According to r²SCAN+rVV10, the reaction O-SiMe(OMe)2* + O3 → O-Si(OMe)2(OOOMe)* (oxidant's insertion; following O-H* + SiMe(OMe)3 → O-SiMe(OMe)2* + MeOH; the grafted Si is bonded to one O of the surface) on α-cristobalite SiO2(101) with 4.9 single silanols per nm² (1.63 nm² cell) (remark: other bonds change too) has a length of the new Si-O bond in the product of 1.65 Å and a length of the new C-O bond in the product of 1.43 Å.